crystal	symmetry	method	conduction-band effective mass [m_e]
Cu2ZrS3	Cc	r²SCAN	0.80